| formula | method | Stark shift of the gap [meV] | gate voltage [V] | capacitance-equivalent thickness [nm] |
|---|---|---|---|---|
| CH3\|Si2Ge1\|CH3 at −2% strain with 5×10¹² holes per cm² | VASP (PBE, rigid bands) | -102 | 0.995 | 1.81 |